compound; symmetry; case; theory; result
VSn2S6; C2/m; sheet, 1 layer; PBE+D3(BJ); "mean distance to the nearest neighbour 2.469 Å; height between the outermost atoms 3.033 Å; lattice constant a 3.518 Å; lattice constant b 18.78 Å"
NiCo2S4; I41/amd; neutral S-on-Co antisite, 28-atom cell; LDA; density of states within about 0.4 eV of the Fermi level 0.468 states/eV per atom
ZrNbCN; R3m; (11-20) surface, 9.6 Å film; PBEsol; "mean distance to the nearest neighbour 2.145 Å; distance between the film's outermost nuclei 7.967 Å; shortest distance between two atoms 2.062 Å"
ZnSiN₂; R3m; -; SevenNet-l3i5 (machine-learned potential); volume 10.7 Å³ per atom